Computed values

crystal & space group & system & method & remark & result \\
\hline
GeSi2As3 & C2/m & C on As's site, site 4i at 0.33 0 0.33 & r²SCAN+rVV10 with HSE06 band edges & - & unpaired-electron count n_unp at a net charge of 0 1; unpaired-electron count n_unp at a net charge of -1 0.00 \\
rock-salt CaSe & Fm-3m & Ca vacancy & r²SCAN+rVV10 with HSE06 band edges & - & unpaired-electron count n_unp at a net charge of -1 1; unpaired-electron count n_unp at a net charge of -2 0.00 \\
GaInAg2S4 & I-4, #82 & Vac_S & r²SCAN with HSE06 band edges & - & unpaired-electron count n_unp at a net charge of +2 0.00; unpaired-electron count n_unp at a net charge of 0 0.00; unpaired-electron count n_unp at a net charge of -1 1 \\
wurtzite MgTe & P63mc, #186 & Mg_i & r²SCAN+rVV10 with HSE06 band edges & - & unpaired-electron count n_unp at a net charge of +2 0.00; unpaired-electron count n_unp at a net charge of +1 1; unpaired-electron count n_unp at a net charge of 0 0.00 \\
LiGaSi2O6 & C2/c & P on Si's site & r²SCAN with HSE06 band edges & The perfect crystal gains by a distortion that a defect or a carrier set off in another calculation, so it is probably unstable at 0 K, and these numbers are for the undistorted form & unpaired-electron count n_unp at a net charge of +1 0.00; unpaired-electron count n_unp at a net charge of 0 1; unpaired-electron count n_unp at a net charge of -1 0.00 \\
HfV2O7 & Pa-3 & Mo on V's site & r²SCAN with HSE06 band edges & further charges may be stable & unpaired-electron count n_unp at a net charge of +1 0.00; unpaired-electron count n_unp at a net charge of 0 1 \\
ZrHf7O16 & P-1, #2 & Hf_i & r²SCAN with HSE06 band edges & further charges may be stable & unpaired-electron count n_unp at a net charge of +4 0.00; unpaired-electron count n_unp at a net charge of +3 1; unpaired-electron count n_unp at a net charge of +2 0.00; unpaired-electron count n_unp at a net charge of +1 1; unpaired-electron count n_unp at a net charge of 0 0.00 \\
Ba2BO3Br & P-3m1, #164 & O_Br & r²SCAN with HSE06 band edges & - & unpaired-electron count n_unp at a net charge of 0 1; unpaired-electron count n_unp at a net charge of -1 0.00 \\
Cu2ZnSnS4 & Pmn21 & Zn on Sn's site & r²SCAN with HSE06 band edges & - & unpaired-electron count n_unp at a net charge of 0 0.00; unpaired-electron count n_unp at a net charge of -1 1; unpaired-electron count n_unp at a net charge of -2 0.00 \\
BaSr3O4 & Cmmm & Sr vacancy, site 4f at 0.25 0.25 0.5 & r²SCAN with HSE06 band edges & further charges may be stable & unpaired-electron count n_unp at a net charge of -1 1; unpaired-electron count n_unp at a net charge of -2 0.00 \\
Nb2Li8O9 & P-1, #2 & F_O, 2i site at (0.02, 0.36, 0.86) & r²SCAN with HSE06 band edges & further charges may be stable & unpaired-electron count n_unp at a net charge of +1 0.00; unpaired-electron count n_unp at a net charge of 0 1 \\
In2ZnCu2S5 & Cm, #8 & Li_Zn & r²SCAN with HSE06 band edges & - & unpaired-electron count n_unp at a net charge of 0 1; unpaired-electron count n_unp at a net charge of -1 0.00 \\
Li2PtI6O18 & P3, #143 & Li_i & r²SCAN with HSE06 band edges & further charges may be stable & unpaired-electron count n_unp at a net charge of +1 0.00; unpaired-electron count n_unp at a net charge of 0 1 \\
PbLi8O6 & R-3, #148 & O_i & r²SCAN with HSE06 band edges & - & unpaired-electron count n_unp at a net charge of +2 2; unpaired-electron count n_unp at a net charge of +1 1; unpaired-electron count n_unp at a net charge of 0 0.00; unpaired-electron count n_unp at a net charge of -2 0.00 \\
BeGeN2 & Pna21 & N vacancy, site 4a at 0.07 0.12 0.37 & r²SCAN with HSE06 band edges & further charges may be stable & unpaired-electron count n_unp at a net charge of +1 0.00; unpaired-electron count n_unp at a net charge of 0 1; unpaired-electron count n_unp at a net charge of -1 0.00 \\
Si2SeS3 & Cm, #8 & P_Si & r²SCAN+rVV10 with HSE06 band edges & - & unpaired-electron count n_unp at a net charge of +1 0.00; unpaired-electron count n_unp at a net charge of 0 1; unpaired-electron count n_unp at a net charge of -1 0.00 \\
SrBi2O4 & C2/m & O vacancy, site 4i at 0.33 0 0.58 & r²SCAN+rVV10 with HSE06 band edges & further charges may be stable & unpaired-electron count n_unp at a net charge of +2 0.00; unpaired-electron count n_unp at a net charge of +1 1; unpaired-electron count n_unp at a net charge of 0 0.00 \\
ScInF4 & C2/c & O on F's site, site 8f at 0.21 0.46 0.69 & r²SCAN with HSE06 band edges & - & unpaired-electron count n_unp at a net charge of +1 0.00; unpaired-electron count n_unp at a net charge of 0 1; unpaired-electron count n_unp at a net charge of -1 0.00 \\
GaZn2AgO4 & I-42m, #121 & Vac_Zn & r²SCAN with HSE06 band edges & further charges may be stable & unpaired-electron count n_unp at a net charge of 0 2; unpaired-electron count n_unp at a net charge of -1 1 \\
dolomite-type BaTiB2O6 & - & Nb_Ti & r²SCAN with HSE06 band edges & further charges may be stable; The perfect crystal gains by a distortion that a defect or a carrier set off in another calculation, so it is probably unstable at 0 K, and these numbers are for the undistorted form & unpaired-electron count n_unp at a net charge of +1 0.00; unpaired-electron count n_unp at a net charge of 0 1 \\
CuYSe2 & P2/m, #10 & Cu_Y, 1a (0, 0, 0) & r²SCAN with HSE06 band edges & further charges may be stable & unpaired-electron count n_unp at a net charge of 0 0.00; unpaired-electron count n_unp at a net charge of -1 1; unpaired-electron count n_unp at a net charge of -2 0.00 \\
NaW2O9As & P212121, #19 & F_O, 4a (0.05, 0.75, 0.9) & r²SCAN with HSE06 band edges & further charges may be stable & unpaired-electron count n_unp at a net charge of +1 0.00; unpaired-electron count n_unp at a net charge of 0 1 \\
PtO2 & P63mc & interstitial H & r²SCAN+rVV10 with HSE06 band edges & - & unpaired-electron count n_unp at a net charge of +1 0.00; unpaired-electron count n_unp at a net charge of 0 1; unpaired-electron count n_unp at a net charge of -1 0.00 \\
Lu2SrO4 & Pnma, #62 & Cl_O, Wyck. 4c, x/a = 0.48, y/b = 0.25, z/c = 0.28 & r²SCAN with HSE06 band edges & further charges may be stable & unpaired-electron count n_unp at a net charge of +1 0.00; unpaired-electron count n_unp at a net charge of 0 1 \\